SiO<sub>2</sub>/Si<sub>3</sub>N<sub>4</sub> interface, Si atom (bonded to 2 O at 1.56 to 1.57 Å and 1 N at 1.64 Å; 2.3 Å from the defect's centre; 0.6 Å into the amorphous SiO2 from the interface) at an O vacancy (charge +2; 1.4 Å into the amorphous SiO2 from the interface) in a stack by HSE06 (remark: one small model of the interface) → ground-state intrinsic atomic orbital charge q<sub>IAO</sub> of Si 1.78 e
single Mo adatom on Au-substituted Cu(100) (Au in 1/4 of the top layer) by r2SCAN+rVV10 (remark: the adatom is metastable, as it's lower once it enters or rearranges the surface; the added element's arrangement is assumed) → energy change on exchange with a surface atom -0.291 eV
gas-phase dissociative electron attachment e⁻ + Ir(MeCp)(C4H6) → Ir(C4H6)⁻ + MeCp, ligand: butadiene by B2GP-PLYP-D3(BJ)//ωB97X-D3(BJ) (remark: not checked against measurements) → thermochemical threshold at 0 K 4.56 eV
monoclinic HfO2 (P21/c), Lu on Hf's site, net spin 1 μB at charge 0 and 0 μB at charge -1 by HSE06 + one-dimensional multiphonon theory (remark: the same atoms are lower as another defect; the host also self-traps holes; from an extrapolated curve; near or past the s-wave limit, so it only shows fast capture; such values missed their lab check badly, and real capture can be far faster) → hole capture cross-section σ<sub>p</sub> at 300 K via direct multiphonon emission, defect charge q = -1 before capture 2.7e-13 cm², hole capture cross-section σ<sub>p</sub> at 150 K via direct multiphonon emission, defect charge q = -1 before capture 3e-13 cm², hole capture cross-section σ<sub>p</sub> at 450 K via direct multiphonon emission, defect charge q = -1 before capture 2.5e-13 cm², hole capture coefficient C<sub>p</sub> at 300 K by direct multiphonon capture, initial charge state -1 1.8e-06 cm³/s, E<sub>a</sub> of the hole-capture cross-section σ<sub>p</sub>(T) around 300 K (initial charge state q = -1) 0.00 eV